Compound  Symmetry  Method  Net magnetic moment [μB/atom]
W2CoPtNi2  P4mm  WC  0.28